Computed values

r2SCAN gives CoMnSi2 (No. 123) an interband contribution to ε_2 at 3 eV of 12 and an interband contribution to ε_2 at 5 eV of 8.0. r2SCAN gives YAg2Sb2 (Cmcm) an interband contribution to ε_2 at 3 eV of 15 and an interband contribution to ε_2 at 5 eV of 6.4. r2SCAN predicts that CaMgAu6 (Pmm2) has an interband contribution to ε_2 at 0.5 eV of 95, an interband contribution to ε_2 at 0.75 eV of 63, an interband contribution to ε_2 at 1 eV of 39, an interband contribution to ε_2 at 1.25 eV of 26, an interband contribution to ε_2 at 1.5 eV of 19 and an interband contribution to ε_2 at 2 eV of 8.7. r2SCAN gives HfSc5N6 (No. 12) an interband contribution to ε_2 at 3 eV of 5.6 and an interband contribution to ε_2 at 5 eV of 5.8. r2SCAN+rVV10 predicts that ordered Sr0.5Ca0.5SbAs (No. 6) has an interband contribution to ε_2 at 0.5 eV of 51, an interband contribution to ε_2 at 0.75 eV of 32, an interband contribution to ε_2 at 1 eV of 31, an interband contribution to ε_2 at 1.25 eV of 28, an interband contribution to ε_2 at 1.5 eV of 30 and an interband contribution to ε_2 at 2 eV of 13. r2SCAN predicts that AgCuSrAs2 (No. 129) has an interband contribution to ε_2 at 3 eV of 12 and an interband contribution to ε_2 at 5 eV of 7.2. r2SCAN gives TaSeS2 (No. 62) an interband contribution to ε_2 at 0.5 eV of 13, an interband contribution to ε_2 at 0.75 eV of 7.4, an interband contribution to ε_2 at 1 eV of 9.0, an interband contribution to ε_2 at 1.25 eV of 9.3, an interband contribution to ε_2 at 1.5 eV of 5.3 and an interband contribution to ε_2 at 2 eV of 4.6. r2SCAN predicts that Au4MgCa2Si3 (No. 115) has an interband contribution to ε_2 at 3 eV of 13 and an interband contribution to ε_2 at 5 eV of 5.9. r2SCAN gives GaZrHf2N (No. 63) an interband contribution to ε_2 at 0.5 eV of 34, an interband contribution to ε_2 at 0.75 eV of 23, an interband contribution to ε_2 at 1 eV of 20, an interband contribution to ε_2 at 1.25 eV of 14, an interband contribution to ε_2 at 1.5 eV of 15 and an interband contribution to ε_2 at 2 eV of 17. r2SCAN predicts that Zr6MgN (No. 2) has an interband contribution to ε_2 at 3 eV of 12 and an interband contribution to ε_2 at 5 eV of 7.2. r2SCAN gives InZnAg6Sr2 (No. 12) an interband contribution to ε_2 at 0.5 eV of 93, an interband contribution to ε_2 at 0.75 eV of 58, an interband contribution to ε_2 at 1 eV of 34, an interband contribution to ε_2 at 1.25 eV of 23, an interband contribution to ε_2 at 1.5 eV of 17 and an interband contribution to ε_2 at 2 eV of 12. r2SCAN predicts that CuPt3Sr4 (No. 25) has an interband contribution to ε_2 at 0.5 eV of 13, an interband contribution to ε_2 at 0.75 eV of 12, an interband contribution to ε_2 at 1 eV of 17, an interband contribution to ε_2 at 1.25 eV of 19, an interband contribution to ε_2 at 1.5 eV of 15 and an interband contribution to ε_2 at 2 eV of 12.